Simulation summary

LAK on r2SCAN geometries run on amorphous InGaZnO4 quenched at 3 K/ps, O atom (bonded to 2 In and 1 Ga at 1.83 to 2.12 Å), quenched, defect-free, sample ID 5 (remark: such values missed their lab check; a learned potential made the glass) finished: C_Q (e²qQ/h) of ¹⁷O = 3.54 MHz